Simulation summary

ZrB3 (P-31m) / r2SCAN / ΔE_f -0.70 eV/atom